DFT-HSE06 run on heterostructure of SiO2 on 4H-SiC with (11-20) substrate orientation, Si atom (bonded to 2 O at 1.62 Å and 2 C at 1.78 to 1.91 Å; 2.6 Å from the defect's centre; 0.2 Å into the amorphous SiO2 from the interface) at Si on C's site (charge 0; 2.0 Å into the 4H-SiC from the interface) in a stack (remark: one small model of the interface) finished: IAO-derived net atomic charge q(Si) in the ground state = 1.43 e